DFT results

ordered Mg0.5Cd0.5O in R3m, at 4 GPa
functional: CAM-B3LYP
theoretical smallest valence-to-conduction band gap at the same k-point: 5.267 eV

Ba3OS2 in P-3m1
functional: GGA-PBEsol
atomic volume: 27.8 Å³ per atom

SrPt2SiAl in I-4m2
functional: MACE-MPA-0 (machine-learned potential)
G_Hill: 27.55 GPa
VRH Young's modulus: 74.69 GPa
elastic tensor component C11: 122.7 GPa
elastic tensor component C12: 59.96 GPa
elastic tensor component C13: 74.71 GPa
elastic tensor component C33: 112.5 GPa

CaAu2AgZn2 in P-3m1, -3% biaxial strain in the (0001) plane, other dimensions held
functional: GGA-PBEsol
remark: without LO-TO splitting
highest-frequency Γ mode without LO–TO splitting: 219 cm^-1

Ni2In3 in P-3m1
functional: HSE
density of states N(E) averaged over approximately EF ± 0.2 eV: 0.262 states/eV per atom

W3Ta8Mo in Immm
functional: LDA
density of states N(E) averaged over approximately EF ± 0.4 eV: 0.962 states/eV per atom

Ag2HgGeS4 in I-4
functional: optB88-vdW
remark: doubtful: the gap is so narrow that the bands may be inverted
harmonic mean of the directional hole effective masses: 0.147 m0

HfZrIn in P4/nmm, -2.4% biaxial strain in the (110) plane
functional: r²SCAN
frequency of the lowest Γ-point optical mode (negative values denote imaginary frequencies): 74.11 cm^-1

BaCdPb in P6_3/mmc
functional: HSE
elastic tensor component C44: 21.11 GPa
Poisson's ratio (Hill): 0.195
isotropic aggregate VP: 2.857 km s⁻¹
polycrystalline transverse sound velocity: 1.758 km s⁻¹
Debye temperature from elastic wave velocities: 175.0 K

double perovskite Ba2ScTaO6 in Fm-3m
functional: HSE
atomic volume: 13.9 Å³ per atom

Ag3CuAl4 in P4/mmm
functional: HSE
E_f: -0.03 eV atom⁻¹

TeSe7O18 in R3
functional: rVV10
E_f: -0.68 eV atom⁻¹

YHfZr2 in P4/mmm
functional: PET-OMat-S (machine-learned potential)
remark: without LO-TO splitting
highest-frequency Γ mode without LO–TO splitting: 145 cm^-1

BaPtCu4 in P-6m2
functional: GGA-PBEsol
remark: without LO-TO splitting
highest-frequency Γ mode without LO–TO splitting: 233 cm^-1

BeCdZn2S4 in Amm2
functional: HSE
theoretical smallest valence-to-conduction band gap at the same k-point: 3.027 eV

MgY3C in Pm-3m, +3% uniaxial strain along [110]
functional: AM05
density of states N(E) averaged over approximately EF ± 0.2 eV: 1.329 states/eV per atom
energy relative to the unstrained structure: 5.319 meV/atom
applied uniaxial stress (σ > 0 for tension): 2.650 GPa